Calculated properties

V_N + 2F defect close to the interface of SiO₂ on the polar faces of GaN, 1.3 Å into the GaN from interface 1, the Ga face, (0001), of GaN against SiO2
functional: hybrid DFT (HSE06)
remark: one site in one model; shallow levels aren't counted
preferred charge state in the p-type limit (Fermi level at the GaN VBM): 1 e
stable defect charge state at EF = EC of GaN: -1 e

Ge(001)-(2×1):Cl surface, apart from the reacting sites, reaction BCl3(g) → BCl2* + Cl* (dissociative adsorption) at the two atoms of one dimer (bare Ge and bare Ge), 2.56 nm² cell
functional: RPBE//r2SCAN+rVV10
remark: not checked against measurements
E_ads before reaction (negative = bound): 0.26 eV
E(product) − E(separated reactants): 0.06 eV

solid Fe2(C4H8Se2)(CO)6 (C4H8Se2 has SMILES CC(C[Se-])C[Se-]), molecular crystal, space group Pnma, 4 formula units per primitive cell
functional: rev-vdW-DF2
remark: this method missed its lab check on differences between like compounds; probably too high, as the crystal has no thermal expansion or disorder
entropy change from crystal to vapour at 298 K and a pressure of 1 bar: 225 J/(mol K)

silicon, defect pair of substitutional platinum and substitutional aluminum (Pt_{Si}–Al_{Si}), in its lowest form at each charge
functional: DD-r2SCAN
remark: the spin is unsure
transition level ε(0/−) measured from the VBM: 0.66 eV
rate of change with pressure of ET − EV for the (0/-1) level: -7 meV/GPa
d(EC − ET)/dp, 0/-1 level: -10 meV/GPa

titanium substituted for aluminum at the symmetrical Σ11 (113)[11̄0] tilt boundary in Al₃Sc with the L1_2 structure, one solute atom per 1.11 nm²
functional: DFT-PBEsol
remark: not checked against measurements
effect of solute on work of separation, per solute atom, Rice-Wang (positive = cohesion-enhancing, negative = embrittling), without solute rearrangement to other surface sites: 1.42 eV

β-silicon nitride (P6₃/m), defect pair of a silicon-on-nitrogen antisite defect and germanium on the silicon site (Si_{N}–Ge_{Si}), charge +2, Cs symmetry
functional: DFT (r2SCAN)
average distance between the defect Si atom and 3 neighboring N atoms: 1.703 Å
net μ_spin: 1 Bohr magnetons

clean (110) face of InAs, reaction Te (adatom) + As (top layer) → Te (top layer) + As (adatom) (an adatom's exchange into the top layer), 1.57 nm² cell
functional: transition-state theory on RPBE//r2SCAN+rVV10
remark: not checked against measurements; this method's largest rise lies between other states
lg(k/s⁻¹) at 400 °C: 8.7
lg(k/s⁻¹) at 550 °C: 9.4
lg(k/s⁻¹) at 700 °C: 9.9

amorphous ternary oxide containing gallium and zinc in a mole ratio of 5 to 1, Ga atom (bonded to 4 O at 1.82 to 1.96 Å), defect-free, quenched sample 4
functional: DFT (r2SCAN)
remark: such values missed their lab check; a learned potential made the glass
C_Q (e²qQ/h) of ⁷¹Ga: 25.5 MHz
quadrupolar asymmetry: 0.85

reaction Ru(dmbd)(CO)3* → Ru(dmbd)(CO)2* + CO* on Ru(0001) precovered with 3.8 CO per nm², 1.59 nm² cell, dmbd: 2,3-dimethylbutadiene
functional: optB88-vdW//rev-vdW-DF2
remark: the same calculation in rev-vdW-DF2 missed its lab check on clean surfaces' barriers
TS energy vs. gas-phase reactant: -3.35 eV

LaCl₃(101̄0) surface, top La atom (originally bonded to 8 Cl) carrying 2 OCH3 (the surface has 2 Cl fewer), 1.96 nm² cell
functional: r2SCAN+rVV10
q_Bader(La): 2.17 e
total ligand charge from Bader analysis: -1.39 e
outward shift of the La atom: -0.10 Å
shortest La-surface bond distance, d_min: 2.88 Å
number of remaining La–surface bonds: 6

4H-SiC (P63mc), Si on C's site next to interstitial N, in its lowest form at each charge
functional: hybrid DFT (HSE06)
remark: not checked against measurements
shift of the defect formation energy on -1.5% hydrostatic volume change, q = +1, Fermi level pinned at the valence band maximum: 390 meV
shift of the defect formation energy on +1.5% hydrostatic volume change, q = +1, Fermi level pinned at the valence band maximum: -386 meV
formation enthalpy change of the defect in charge state +1 with -2% equibiaxial strain in the (001) plane, Fermi energy at the valence-band edge: 853 meV
formation enthalpy change of the defect in charge state +1 with +2% equibiaxial strain in the (001) plane, Fermi energy at the valence-band edge: -684 meV
formation energy at -1% strain under [100] uniaxial stress relative to the unstrained crystal, charge state +1, energetically most favourable orientation, Fermi level at the valence band maximum: 6 meV
formation energy at +1% strain under [100] uniaxial stress relative to the unstrained crystal, charge state +1, energetically most favourable orientation, Fermi level at the valence band maximum: -232 meV

Nb₇B₄C₄ (Immm), r2SCAN structure, axes a < b < c
functional: r2SCAN with spin–orbit coupling + Boltzmann transport with a constant mean free path
remark: not checked against measurements
[ρ(B) − ρ(0)]/ρ(0) (orbital, B ⊥ J, mean of three axes, Bλ = 100 T nm): 3.5 %
[ρ(B) − ρ(0)]/ρ(0) (orbital, B ⊥ J, mean of three axes, Bλ = 1000 T nm): 93 %
longitudinal orbital MR (three-axis average, field × mean free path = 100 T nm): 1.7 %
longitudinal orbital MR (three-axis average, field × mean free path = 1000 T nm): 24 %

Si2CN4 (Aea2), Fe on Si's site
functional: DD-RSH-CAM
Fe–N nearest-neighbour bond length for charge +2: 1.85 Å
off-centre displacement of the Fe atom at charge +2: 0.12 Å
Fe–N nearest-neighbour bond length for charge +1: 1.82 Å
off-centre displacement of the Fe atom at charge +1: 0.23 Å
Fe–N nearest-neighbour bond length for charge 0: 1.86 Å
off-centre displacement of the Fe atom at charge 0: 0.23 Å

a-In–Ga–Zn–O with cation ratio In:Ga:Zn = 2:1:1, O atom (bonded to 2 In and 2 Zn; 3.86 Å from the defect) at interstitial H (charge +1; as a hydroxyl; nearest metals Zn at 2.5 Å, In at 2.6 Å, Zn at 2.7 Å, Ga at 2.9 Å and Zn at 2.9 Å)
functional: LAK on r2SCAN geometries
remark: such values missed their lab check; a learned potential made the glass; includes a lasting rearrangement of the glass
oxygen-17 quadrupolar coupling C_Q: 3.03 MHz

α-cristobalite SiO₂(101) slab terminated by 4.9 single Si–OH groups per nm² of surface, etch step (*O)3Si(CF3) + HF(g) + H2O(g) → (*O)3SiF + CHF3(g) + H2O(g) (HF replacing CF3, with H2O as the proton's relay), 1.63 nm² cell
functional: r2SCAN+rVV10
new Si-F bond length in the product: 1.58 Å

oxygen interstitial (O_i) in the vicinity of the SiO₂–4H-SiC(112̄0) interface, 1.1 Å into the 4H-SiC from interface 2, bonded to 2 Si at charge 0, bonded to 2 Si at charge -2
functional: hybrid DFT (HSE06)
remark: one site in one model; its rebonding leaves an atom further out short of a bond; the defect moves or rebonds away from this site; not converged with the cell's size; its depth differs with its charge; this method missed its lab check
effective electron correlation energy, U_eff, of the defect in charge state -1: 0.52 eV

the aqueous cleavage of the Si-Si bond of Si(OH)F-Si on an edge of a ten-atom cage cut from silicon and capped with H, as on a (100) face (a cluster model of silicon) by water (helped by NH3), 3 further explicit waters, etchant at 1 mol/L, associative path
functional: ωB97M-V/SMD//B3LYP-D4
remark: this method missed its lab check
electronic energy of the entrance-channel complex relative to the separated-reactant asymptote: -65.0 kJ/mol
E_elec rel. to isolated reactants (TS1, Si-O formation/H transfer): -20.7 kJ/mol
electronic energy of intermediate 1 (adduct) referenced to the infinitely separated reactants: -71.4 kJ/mol
electronic energy of TS2 (Si–Si bond cleavage) relative to separated reactants: -44.6 kJ/mol
relative electronic energy of the second intermediate (bond cleaved, new group at the center, separated reactants set to zero): -75.0 kJ/mol
E_elec(TS3, H transfer) − ΣE_elec(isolated reactants): -49.4 kJ/mol

aluminum nitride, defect pair of germanium on the aluminum site and calcium on the aluminum site (Ge_{Al}–Ca_{Al}), charge -1, spin 1/2, about C1 symmetry, nucleus: N with 3 Al at 1.88 to 1.90 Å and 1 Ge at 2.00 Å, 2.0 Å from the atom with the most spin
functional: hybrid DFT (HSE06)
remark: this charge is never the stable one
principal component of A(¹⁴N) with the smallest absolute value: 67.1 MHz
¹⁴N principal hyperfine coupling constant (middle by magnitude): 67.3 MHz
A(¹⁴N) principal value (largest in magnitude): 85.9 MHz
core-polarization contribution to the ¹⁴N isotropic hyperfine coupling constant: -5.09 MHz

orthorhombic Pbca (antipolar) HfO₂ doped with Sr at a 3.12% cation-site fraction and O-deficient through 1.56% compensating and 1.56% uncompensated O-site vacancies, stress-free, one quasi-random Hf31SrO62 cell
functional: r2SCAN+rVV10
cell volume per cation: 33.16 Å^3

HfO₂/SiO₂ on Si₀.₇₅Ge₀.₂₅(001) pseudomorphically strained to Si, Ge atom (bonded to 3 Si at 2.38 to 2.48 Å; 2.2 Å from the defect's centre; 3.2 Å into the Si0.75Ge0.25 from the Si0.75Ge0.25/SiO2 interface at the channel's upper face) at a Si vacancy (charge -1; spin moment 1 μB; 1.7 Å into the Si0.75Ge0.25 from the Si0.75Ge0.25/SiO2 interface at the channel's upper face) in a stack
functional: PBEsol ΔSCF on HSE06 geometries
remark: atoms' shifts narrowly missed their lab check; one small model of the interface; the alloy is an ordered stand-in; the mean of any spin-split line; atoms move off their sites
Ge 2p core-level shift relative to the mean binding energy inside defect-free Si₀.₇₅Ge₀.₂₅: -0.80 eV

the reaction Ni(Me-amd)* → Ni* + Me-amd* on Si-terminated NiSi2(111) precovered with 15.6 Ni per nm², 1.15 nm² cell, Me-amd: N,N'-dimethylacetamidinate
functional: r2SCAN+rVV10//rev-vdW-DF2
remark: the same calculation in rev-vdW-DF2 missed its lab check on clean surfaces' barriers; the saddle has no imaginary mode on a rigid slab
forward barrier Ea,fwd, referenced to the adsorbed reactant: 0.62 eV
reverse reaction barrier with respect to separately adsorbed products: 0.28 eV

tantalum hemicarbide (P3̄m1), gallium on the tantalum site (Ga_{Ta})
functional: optB86b-vdW on r2SCAN geometries
remark: not checked against measurements
Ga impurity formation energy, referenced to bulk Ga and bulk Ta: 2.70 eV

Mo-doped MgZnO₂ (Pmc2₁) with 3.12% of the Mg sites replaced by Mo (6.6×10²⁰ cm⁻³), ordered alloy, periodic array of neutral dopants, at the undoped r2SCAN lattice, site symmetry 1, no spin-orbit coupling
functional: TASK on r2SCAN geometries
remark: not checked against measurements; another form is close in energy, and other methods may prefer it; dopant states pin the Fermi level, so the carrier count is an estimate
EF relative to the CB edge: 0.454 eV

interstitial Cl in amorphous In2O3, mean over sites, Fermi level at the conduction band minimum, against ½Cl2
functional: HISS
remark: a learned potential made the glass; not checked against measurements
formation energy in charge state -1: -0.85 eV

monoclinic zirconia, magnesium on the zirconium site (Mg_{Zr}), charge -2
functional: hybrid DFT (HSE06)
bond-stretching force constant k between Mg and its 5th closest O atom: -0.9 eV/Å²

amorphous ternary oxide containing indium and gallium in a mole ratio of 1 to 1, O atom (bonded to 3 In and 1 Ga at 1.85 to 2.51 Å), defect-free, quenched sample 6
functional: HSE06 on r2SCAN geometries
remark: such values missed their lab check; a learned potential made the glass
oxygen-17 quadrupolar coupling C_Q: -3.97 MHz

Pt(111), with a quarter layer of O in fcc hollows (2×2), O atom (in C9H9O3Ru; bonded to C; O-C 1.17 Å; one of 2 alike) of the adsorbed product of the step Ru(dmbd)(CO)3 → C9H9O3Ru* + H* (Ru(dmbd)(CO)3 dissociates at a C-H bond of one of the diene's methyls; dmbd = 2,3-dimethylbutadiene), coverage 0.94 per nm²
functional: RPBE ΔSCF on r2SCAN+rVV10 geometries
remark: its lab check passed, but had no case like this; the program warned about the relaxation's electronic state; the product may have lower forms
binding energy of the O 1s photoemission line (zero at the Fermi level, calibrated using one measured line): 530.98 eV

dicobalt hexacarbonyl tert-butylacetylene adsorbed on Si0.5Ge0.5(100)-(2×1), with one Cl on each dimer atom, coverage 0.41 per nm², intact
functional: rev-vdW-DF2//r2SCAN+rVV10
remark: not checked against measurements; one random arrangement of the alloy
E_slab+ads − E_slab − E_ads,free: -0.54 eV

bare RuAl(110), ordered monolayer of the phosphonic acid C8H19O3P (R-PO(OH)2 → RPO3H* + ½ H2, R = octyl), 3.19 molecules per nm², 2 per cell
functional: r2SCAN+rVV10 on rev-vdW-DF2 geometries
remark: this kind of calculation missed its lab check; r2SCAN+rVV10's magnetism here may be an artefact; such changes were mostly too negative
coating-induced work function change: -1.41 eV

the gas-phase protolysis Ta(CH3)Cl4 + HCl → TaCl5 + CH4
functional: transition-state theory with Eckart tunneling on PW6B95-D3(BJ)//ωB97X-D3(BJ)
remark: the same calculation in ωB97M-V missed its lab check on rates
decadic logarithm of the reaction rate constant in cm³ per molecule per second at 100 °C in the high-pressure limit: -17.9
decadic logarithm of the reaction rate constant in cm³ per molecule per second at 200 °C in the high-pressure limit: -17.0
decadic logarithm of the reaction rate constant in cm³ per molecule per second at 300 °C in the high-pressure limit: -16.3
decadic logarithm of the reaction rate constant in cm³ per molecule per second at 400 °C in the high-pressure limit: -15.9

single Bi adatom on clean InP(110)
functional: r2SCAN+rVV10
remark: this method missed its lab check on barriers
adatom migration barrier for hopping in the second most favorable direction: 1.074 eV

amorphous ternary oxide containing indium and zinc in a mole ratio of 1 to 5, Zn atom (bonded to 4 O; 3.70 Å from the defect) at an O vacancy holding one H (charge -1; as H on metal; the missing O was bonded to 2 In and 2 Zn; nearest metals Zn at 1.8 Å, Zn at 2.0 Å, In at 2.3 Å, In at 2.7 Å and Zn at 3.4 Å)
functional: DFT (r2SCAN)
remark: not checked against measurements; a learned potential made the glass; it may ionize in a larger cell; metals trap two of the electrons, and in HSE06 such forms are almost never as stable as charge +1; without the cell's charged background, about 0.2 eV higher per unit of positive charge; with the core hole its sign may differ
Zn 1s binding energy shift without final-state effects, relative to the Zn average in the defect-free film: -0.22 eV
initial-state Zn 1s core-level binding energy shift relative to the same atom in the defect-free structure: -0.12 eV